First-principles data

A neutral Cu interstitial in CaAgF3 (R3c) (30-atom cell) was studied in r²SCAN, where its displacement d_max of the most displaced host atom equals 0.879 Å.
Within r²SCAN, a neutral La vacancy in tetragonal LaCr2Si2C (No. 123) (24-atom supercell) is found to have a displacement d_max of the most displaced host atom of 0.114 Å.